formula	space group	case	method	remark	result
cyclo[CH2CH2CH2CH2CH2] adsorbed on Si/Ti-terminated C54-TiSi2(131) (axes a < b < c)	-	-	rev-vdW-DF2	-	minimum adsorbate–surface C–Ti distance 2.64 Å; minimum adsorbate–surface H–Ti distance 2.03 Å; maximum C-C bond length within the adsorbate 1.55 Å
reaction Ti(HN(CH3)2)(N(CH3)2)2Cp(NH)* → Ti(N(CH3)2)2Cp(NH)* + HN(CH3)2* on N/Ti-terminated TiN(100)	-	-	harmonic transition-state theory on rev-vdW-DF2	this method missed its lab check on barriers; only an estimate, as no saddle converged	lg(k$_{fwd}$/s⁻¹) at 200 °C 12.3; lg(k$_{fwd}$/s⁻¹) at 300 °C 12.6; lg(k$_{fwd}$/s⁻¹) at 400 °C 12.8; log10(k$_{rev}$/s⁻¹) at 300 °C, per site at unit coverages 7.0
the reaction Al(N(CH3)2)2* + NiCl2* → Al(N(CH3)2)2Cl* + NiCl* on Al-terminated NiAl(100)	-	-	r²SCAN+rVV10//rev-vdW-DF2	this method puts whole depositions too far uphill	energy of reaction with all species adsorbed separately -0.23 eV
the reaction Ni(Me-amd)2* + O* → Ni(CH3NC(CH3)NCH2)(Me-amd)* + OH* on Ni(111)	-	Me-amd: N,N'-dimethylacetamidinate	r²SCAN+rVV10//rev-vdW-DF2	this method puts whole depositions too far uphill	energy of reaction with all species adsorbed separately -0.11 eV
ZnEt2 adsorbed on bare diamond(100), with symmetric dimers (2×1)	-	associative (non-dissociative) adsorption at 0.99 nm⁻²	rev-vdW-DF2//r²SCAN+rVV10	the same calculation in r2SCAN+rVV10 missed its lab check; at best metastable, as a reacted form is lower in r2SCAN+rVV10	ΔE$_{ads}$ (negative means binding) -1.05 eV
m-hafnium oxide	-	vacancy-Ba pair (V$_{\mathrm{O}}$–Ba$_{\mathrm{Hf}}$), net charge -2, at the O lattice position having 3 Hf atoms 2.04 to 2.14 Å away	r2SCAN	such values missed their lab check	initial-state chemical shift of the oxygen 1s binding energy for one atom 3.1 Å from the centre of the defect, referenced to the perfect lattice -0.19 eV; initial-state chemical shift of the oxygen 1s binding energy for one atom 3.3 Å from the centre of the defect, referenced to the perfect lattice -0.31 eV; mean O 1s BE shift vs. defect-free bulk in the initial-state approximation (2 atoms 3.4 Å from the defect centre, lower-valued of 2 groups at this distance) -0.87 eV; initial-state O 1s core-level binding energy shift relative to the pristine crystal for an atom 3.4 Å from the defect center (higher value of 2 inequivalent site types at that distance) -0.30 eV; initial-state chemical shift of the oxygen 1s binding energy for one atom 3.7 Å from the centre of the defect, referenced to the perfect lattice -0.28 eV; initial-state chemical shift of the oxygen 1s binding energy for one atom 3.8 Å from the centre of the defect, referenced to the perfect lattice -0.22 eV
diamond-cubic germanium	Fd$\bar{3}$m, #227	In-In pair (In$_{\mathrm{Ge}}$–In$_{\mathrm{Ge}}$), spin-polarized, total moment 0 μB at charge state 0 and 1 μB at charge state -1	HISS	the pair isn't bound at some charges; from an extrapolated curve; such barriers missed their lab check, and real ones can be far lower	classical barrier for electron capture at charge state 0 (configuration-coordinate diagram) 0.22 eV
cubic iridium	Fm$\bar{3}$m, #225	Ru randomly substituted for Ir, concentration of 25.0 per 100 host sites, no thermal vibrations, isotropic average	PBEsol + Kubo-Greenwood	spin-orbit coupling, which is left out, would probably raise it	residual electrical resistivity 2.7 μΩ-cm; residual electrical resistivity normalized by defect concentration 0.11 μΩ cm per % of sites
bare GaN(10-10)	-	ordered monolayer of the phosphonic acid C4H11O3P (R-PO(OH)2 → RPO3H* + H*, R = butyl, H* on a surface anion), 3.04 molecules per nm², 1 per cell	rev-vdW-DF2	this kind of calculation missed its lab check; protons moved, so the layer isn't quite the equation's product	monolayer thickness (top atom of the uncoated surface to top atom of the molecules, excluding H) 5.4 Å
(110)-oriented molybdenum with 14.3 × 10¹⁴ hydrogen atoms/cm² added to its bare surface	-	recoil ejection of Mo from the surface, one trajectory following a 8.582 eV push of Mo directly away from the surface along its normal, 10 Mo-Mo and 3 Mo-H bonds holding it, 1.08 Å beneath the uppermost atom, 0.84 nm² cell at 0 K	r²SCAN molecular dynamics	-	maximum restoring force F$_{max}$ on Mo 3.05 eV/Å; upward displacement of the Mo atom at maximum force 0.48 Å; polar angle of the outgoing velocity as the Mo comes free 23 degrees; in-plane kinetic energy of Mo on leaving the surface 0.08 eV; lattice kinetic energy as the departing Mo atom clears the slab 0.39 eV; maximum displacement magnitude among slab atoms when the Mo recoil has just cleared the surface 0.43 Å
extra Y atom in H-free amorphous silicon oxycarbide with 9% C	-	defect charge +1, E$_{F}$ at mid-gap, mean over cells (lowest-energy site in each)	r²SCAN+rVV10 on r²SCAN geometries	not checked against measurements; the glass is a bond-switching model	solution energy relative to bulk Y -1.77 eV; solution energy with a gas-phase Y atom as reference -6.11 eV
(101)-oriented alpha-cristobalite SiO$_{2}$ with 4.9 Q3 Si-OH surface sites per nm²	-	band of the antisymmetric Si-O stretch of O bonded to two Si (one mode per cell) at the reacting site after the step O-H* + Si(nPr)Cl3 → O-Si(nPr)Cl2* + HCl, 1.6 nm² surface cell	PBEsol	not checked against measurements; the product may have lower forms; rough, from few k-points	sum of the two in-plane components of the infrared intensity per cell 5.9 km/mol
SiH$_{3}$SiHSiH$_{3}$/IrSi(011) (b < a < c setting, Si-terminated) with 8.9 Cl/nm² preadsorbed	-	supercell area of 1.57 nm²	rev-vdW-DF2	the layer rearranges into a higher form than its reference, and a lower one may exist	minimum adsorbate–surface Si–Ir distance 2.40 Å; minimum adsorbate–surface H–Ir distance 1.78 Å; minimum Si-Si bond length between adsorbate and surface 2.85 Å; minimum adsorbate–surface H–Si distance 1.69 Å; maximum Si-H bond length within the adsorbate 1.67 Å; maximum Si-Si bond length within the adsorbate 2.38 Å
gas-phase dissociative electron attachment e⁻ + TiPh(OMe)3 → Ti(OMe)3⁻ + Ph	-	-	r²SCAN-D4//ωB97X-D3(BJ)	not checked against measurements	reaction threshold energy from thermochemistry at 0 K 2.90 eV
bare zinc-blende ZnS(110)	-	S atom (bonded to H and C, and to Zn of the surface) of intact adsorbed EtSH, coverage 0.82 per nm²	PBEsol ΔSCF on r²SCAN+rVV10 geometries	its lab check passed, but had no case like this	S 2p3/2 BE (vs. E$_{vac}$ of the adsorbate-free surface, one-point calibration to experiment) 169.10 eV; S 2p3/2 chemical shift referenced to the substrate's own S 2p3/2 line 1.93 eV
In-Ga-Zn oxide (amorphous, 2:1:2 metal atomic ratio)	-	O atom (bonded to 2 In, 1 Ga and 1 Zn; 3.84 Å from the defect) at an O vacancy holding one H (charge -1; as H on metal; the missing O was bonded to 1 In, 1 Ga and 1 Zn; nearest metals Ga at 1.8 Å, Zn at 1.9 Å, Zn at 2.5 Å, In at 2.7 Å and Ga at 3.6 Å)	LAK on r²SCAN geometries	such values missed their lab check; a learned potential made the glass; it may ionize in a larger cell; metals trap two of the electrons, and in HSE06 such forms are almost never as stable as charge +1	¹⁷O quadrupole coupling C_Q (eQV_zz/h) -2.98 MHz
cubic indium phosphide	F$\bar{4}$3m, #216	struck In lattice atom, 15.7 eV transferred to an atom coordinated to 4 P, single event, 144 atoms per cell, 0 K, initial momentum along [0.27 -0.77 1], 48° off the direction to a bonded atom, In lying 4.0 Å downrange at a lateral offset of 1.0 Å	r2SCAN	not checked against measurements	stored energy of the relaxed damage 5.48 eV
SiO2 on the polar faces of 4H-SiC	-	Si dangling bond (backed by three C) with P in place of the Si (charge 0; 0.6 Å into the 4H-SiC from the interface at the Si face (0001) of 4H-SiC; nearest its centre are P at 0.0 Å, C at 1.9 Å and C at 1.9 Å) in a stack	PBEsol on HSE06 geometries	atoms' shifts narrowly missed their lab check; one small model of the interface	defect-induced O 1s core-level binding energy shift (initial-state approximation, mean of 3 atoms at 3.1 Å from the defect centre) -0.04 eV; defect-caused initial-state shift of the Si 2p binding energy averaged over the 2 atoms 3.2 Å from the defect's center that form the 3rd highest-valued of 3 sorts there -0.06 eV; defect-induced Si 2p core-level binding energy shift (initial-state approximation, single atom at 3.2 Å from the defect centre, 2nd highest in value of 3 groups there) -0.01 eV; defect-induced initial-state Si 2p binding-energy shift for one atom 3.2 Å from the defect center (highest value among 3 site types at that distance) 0.05 eV; defect-induced Si 2p BE shift in the initial-state approximation (one atom, 3.3 Å from the defect center) 0.09 eV; defect-induced O 1s BE shift in the initial-state approximation (one atom, 3.4 Å from the defect center) 0.02 eV
interstitial Cu near the interface of SiO$_{2}$ on Si$_{0.75}$Ge$_{0.25}$(001) strained to Si	-	2.3 Å into the Si0.75Ge0.25 from interface 2, bonded to 1 Ge + 5 Si at charge +1	HSE06	one site in one model; shallow levels aren't counted	defect charge q stable over the whole Si$_{0.75}$Ge$_{0.25}$ bandgap 1 e
cubic hafnium nitride	Fm$\bar{3}$m, #225	I at a vacancy trap on the N sublattice, 6 Hf and 12 N around I, counting N vacancy formation relative to pure N, I supplied by HI with loss of H$_{2}$	r²SCAN+rVV10 on rescaled r²SCAN geometries	not checked against measurements; the small cell strains the trapped impurity, raising its energy	energy of solution ΔE$_{sol}$ (ZPE not included) 11.85 eV; heat of solution with the ZPE correction calculated in r2SCAN 11.89 eV
the gas-phase dissociation Zr(vinyl)(NMe2)3 → Zr(vinyl)(NMe2)2 + NMe2	-	-	r²SCAN-D4//ωB97X-D3(BJ)	not checked against measurements	energy required to break the bond at T = 0 K 3.50 eV
interstitial O near the interface of Al2O3 on Ga-terminated GaAs(001)	-	0.5 Å into the GaAs from interface 2, the lower cation-terminated (001) face of GaAs against Al2O3, bonded to 1 As + 1 Ga at charge 0, bonded to 1 Al + 2 Ga at charge -2, Fermi level at the VBM of GaAs, against O2 molecules	HISS	one site in one model; its depth differs with its charge; not checked against measurements	defect formation energy in charge state -1 0.58 eV; defect formation energy in charge state -2 1.20 eV
polar orthorhombic (Pca21) ZrO2 with uncompensated vacancies on 3.12% of the O sites	-	(001) film at +2% biaxial strain, Zr32O62 cell, uniform polarization reversal with the polar and spacer layers swapping roles	r²SCAN+rVV10	not checked against measurements; an electronic state is unsure; a structure wasn't relaxed in its final electronic state	ΔE between final and initial polarization states, E$_{final}$ − E$_{initial}$, with dopants kept on their original sites 18.0 meV per formula unit
cubic copper	Fm$\bar{3}$m, #225	(100) cleavage through a layer of substitutional La on Cu sites, La areal density 3.92 nm⁻², i.e. 1 per 4 in-plane primitive cells, uncharged cell, interlayer spacing 1.79 Å at the cut	RPBE on rescaled r²SCAN geometries	the same calculation in r2SCAN missed its lab check	change in relaxed cleavage energy per lanthanum atom (energy of segregation from the crystal to the cleaved surface, negative means embrittlement) -2.62 eV; relative change in relaxed work of separation with respect to the pure crystal -62.6 %